Calculated properties

According to r²SCAN+rVV10, a hexagonal Ni3N (0001)/tetragonal SnO2 (100) junction, fit 2 (remark: this method failed a lab check: work of separation) has a work of interfacial separation of 2.07 J/m2.